Computed values

| Compound | Case | Method | Remark | Result |
|---|---|---|---|---|
| adsorbate-free m-HfO$_2$($\bar{1}$11) | ligand transfer O* + TaF5 → O-TaF4* + F*, which hands F to a top Hf atom (originally bonded to 6 O), 1.31 nm² slab cell | transition-state theory on rev-vdW-DF2//r²SCAN+rVV10 | not checked against measurements; a higher saddle may lie on the way | log10 of the first-order rate constant in s⁻¹ for reaction of the adsorbed reactant at 150 °C 3.4; log10 of the first-order rate constant in s⁻¹ for reaction of the adsorbed reactant at 250 °C 5.0; log10 of the first-order rate constant in s⁻¹ for reaction of the adsorbed reactant at 350 °C 6.1 |
| Si(100)-2×1 fully terminated by H–Si–Si–H dimers | reaction Si-H* + Ge2H6 → Si-GeH3* + GeH4 (ligand exchange on a hydrogen-ended surface; GeH3 = germyl), A$_{cell}$ = 1.18 nm² | transition-state theory on HSE06-D3(BJ)//r²SCAN+rVV10 with a CCSD(T) cluster correction | not checked against measurements | log10 of the first-order rate constant in s⁻¹ for barrier crossing from the adsorbed state at 300 °C -10.7; log10 of the first-order rate constant in s⁻¹ for barrier crossing from the adsorbed state at 400 °C -7.2 |